DFT results

DFT (PBE) predicts that the (100) surface of PbCaO2 in Pmma (7.4 Å film) has a γ_surf of 0.34 J/m^2.
PET-OMAD-S (machine-learned potential) gives the PdAuSn2(10-10) surface in P-3m1 (11.0 Å film) a γ_surf of 0.79 J/m^2.
DFT (PBEsol) gives the (11-20) surface of AuCuSn2 in P-3m1 (8.6 Å film) (remark: doubtful: it includes the strain energy of another functional's geometry) a γ_surf of 0.88 J/m^2.
DFT (PBEsol) gives the KInS2(11-20) surface in R-3m (7.8 Å film) a γ_surf of 0.27 J/m^2.
EAM (force field) predicts that the hcp magnesium metal(10-10) surface in P63/mmc (5.5 Å film) has a γ_surf of 0.38 J/m^2. When Mg (P63/mmc) is measured, the mean surface energy is 0.79 J/m².
MACE-MPA-0 (machine-learned potential) gives the hafnia(100) surface in C2/m (18.9 Å film) a γ_surf of 1.62 J/m^2.
SCAN gives the hafnium titanate(110) surface in I41md (9.4 Å film) (remark: doubtful: it includes the strain energy of another functional's geometry) a γ_surf of 1.18 J/m^2.
DFT (LDA) gives the YSc(11-20) surface in P-6m2 (5.2 Å film) (remark: doubtful: it includes the strain energy of another functional's geometry) a γ_surf of 1.28 J/m^2.
DFT (LDA) gives the lithium orthothiophosphate(100) surface in I-42m (14.0 Å film) (remark: doubtful: it includes the strain energy of another functional's geometry) a γ_surf of 0.63 J/m^2.
DFT (PBEsol) predicts that the AuCu2Sn(001) surface in Cmcm (4.4 Å film) has a γ_surf of 0.97 J/m^2.
CHGNet 0.3.0 (machine-learned potential) predicts that the MgCdZn2O4(010) surface in Amm2 (11.8 Å film) has a γ_surf of 1.72 J/m^2.
DFT (PBEsol) gives the NiAgCu2(110) surface in P4mm (3.8 Å film) a γ_surf of 1.68 J/m^2.
DFT (PBE) predicts that the titanium mononitride(001) surface (8.5 Å film) has a γ_surf of 1.30 J/m^2.
DFT (PBE) predicts that the InGaTe2(11-20) surface in R-3m (4.2 Å film) has a γ_surf of 0.12 J/m^2.
SevenNet-0 (machine-learned potential) gives the (110) surface of CeS in Fm-3m (22.1 Å film) a γ_surf of 1.02 J/m^2.
DFT (r2SCAN) gives the delta′-niobium mononitride(10-10) surface (7.7 Å film) (remark: doubtful: it includes the strain energy of another functional's geometry) a γ_surf of 2.32 J/m^2.